First-principles data

Crystal  Case  Functional  Remark  Br-Rh ICOHP (avg.), added Br attached to 2 Rh [eV]  ICOBI bond index of the Br–Rh bonds, averaged over added Br with Rh coordination number 2
initially unpassivated rhodium (100) surface with bromine adsorbed to an areal density of 13.9 atoms/nm²  1.15 nm² supercell  r²SCAN+rVV10  a rebuilt layer, which a real surface needn't reach; from a provisional projection; its electronic state is in doubt  -2.24  0.45